DFT results

r2SCAN+rVV10 run on (010)-oriented 180° domain boundary in polar orthorhombic HfO2, space group Pca2_1, local Pbca wall (tetragonal reversed, polar layers in register), a/b strain -1.5%/0% (remark: not checked against measurements) finished: coherent domain-wall motion barrier per step, with O kept in its cation tetrahedron = 548.1 mJ/m², threshold electric field for barrierless motion of the entire domain wall at 0 K (O stays in its cation tetrahedron) = 39 MV/cm, polarization change across the domain wall, O staying in its cation tetrahedron = 112.6 μC/cm²